With HSE06, we obtain for the neutral Va_In defect in Ti₂Pd₂InGa [P6̄m2, #187] (calculated in a cell of 36 atoms) a density of states within about 0.4 eV of the Fermi level of 0.471 states/eV per atom.
Calculations on Pt3Sn2 [Cmcm] with rev-vdW-DF2 yield a density of states within about 0.4 eV of the Fermi level of 0.396 states/eV per atom.
With rVV10, we obtain for the F_O defect (1-fold site) in VMoO₅ (vanadyl molybdate) [P4/n, #85] (5% F-doped) a density of states within about 0.4 eV of the Fermi level of 0.223 states/eV per atom, a spin polarisation near the Fermi level of 77.83 %, a net spin moment of the cell of 4.998 μB and a largest spin moment on one atom of 1.357 μB.
With HSE06+D3(BJ), we obtain for the N_Se defect (site 1 of 2) in NbSe₂ (niobium diselenide) [P6₃/mmc, #194] (3.12% N-doped) (remark: doubtful: the cells may differ in a second way, such as a distortion that only some of them made, so their differences needn't come from the stated change) a density of states within about 0.4 eV of the Fermi level of 0.403 states/eV per atom.
With r²SCAN, we obtain for the neutral Va_Ga defect in LaScGa₂ [Fm3̄m, #225] (calculated in a cell of 32 atoms) a density of states within about 0.4 eV of the Fermi level of 0.591 states/eV per atom.
Calculations on Mo substituting for W (site 4 of 5) in V2W5C2N5 [P3m1] (20% Mo) with r²SCAN yield a density of states within about 0.4 eV of the Fermi level of 0.324 states/eV per atom.
With OFR2, we obtain for the neutral Cuᵢ defect in Sc₅Cu₂ [C2/c, #15] (calculated in a cell of 28 atoms) a density of states within about 0.4 eV of the Fermi level of 0.967 states/eV per atom.
With PBEsol, we obtain for the neutral Va_B defect in In₂BPAs₂ [Imm2, #44] (calculated in a cell of 30 atoms) a density of states within about 0.4 eV of the Fermi level of 0.307 states/eV per atom.
Calculations on Hf substituting for Ta in TiTaMo2 [P4/mmm] (1 in 8) with PBEsol yield a density of states within about 0.4 eV of the Fermi level of 1.202 states/eV per atom.
Calculations on the Cl_Se defect (site 2 of 2) in NbW₃S₆Se₂ [P3m1, #156] (1 out of 8) with r2SCAN+D3(BJ) yield a density of states within about 0.4 eV of the Fermi level of 0.286 states/eV per atom.
Calculations on Zn substituting for Pb in Sc2Pd2Pb [P4/mbm] (1 in 6) with r2SCAN+SOC yield a density of states within about 0.4 eV of the Fermi level of 0.542 states/eV per atom.
Calculations on the neutral Ni_Cu defect in ZrNiCu₄ [F4̄3m, #216] (calculated in a cell of 24 atoms) with BLYP yield a density of states within about 0.4 eV of the Fermi level of 0.504 states/eV per atom.